Computed values

V7In8MnO32 [#42] by DFT-r2SCAN -> modulus of elasticity in shear 45 GPa, tensile modulus 115 GPa